crystal  space group  case  functional  remark  result
single Ga impurity in carbon-doped silicon oxide (SiCOH) with 25% CH2 bridging  -  in the +2 charge state, mean over the most stable site of each cell  r2SCAN  this method missed its lab check; the glass is a bond-switching model  nearest-neighbour distance from Ga 2.02 angstrom
GaAuMg  P-62m, no. 189  at the r2SCAN equilibrium geometry  LAK  -  resistivity–mean free path product for transport along a, constant-λ approximation 15.5 ×10⁻¹⁶ Ω m²; resistivity–mean free path product for transport along c, constant-λ approximation 11.9 ×10⁻¹⁶ Ω m²; ρ_0λ from the directionally averaged conductivity in the constant-mean-free-path approximation 14.1 ×10⁻¹⁶ Ω m²
*RuO3 → *RuO2 + *O on Ru(0001) predosed with oxygen to 9.8 atoms nm⁻²  -  supercell area of 1.02 nm²  rev-vdW-DF2  -  breaking Ru-O bond distance at the TS 2.22 angstrom; absolute value of the transition-state imaginary frequency, frozen slab 219 1/cm; q_ads(TS), net Bader charge -0.88 e; zero-point vibrational energy correction to the forward reaction barrier -0.03 eV
Ni-for-W substitution in a freestanding 2H-phase WSe2 monolayer  -  -  r²SCAN+rVV10  such values missed their lab check  (-1/-2) defect level above the top of the valence band 1.98 eV; (-1/-2) defect level below the bottom of the conduction band -0.28 eV; position of the -1/-2 defect transition level relative to E_vac -3.37 eV